First-principles data

| Formula | Space group | Case | Functional | Result |
|---|---|---|---|---|
| LuScMn₂Ru₂Ge₄ | C222 | - | optPBE-vdW | net magnetic moment μ 0.6 μ_B/atom |
| Sc₄SbAsS₂ | R3̄m | 1:1 superlattice | optB88-vdW | electronic density of states near the Fermi level (within about 0.4 eV) 0.455 states/eV per atom |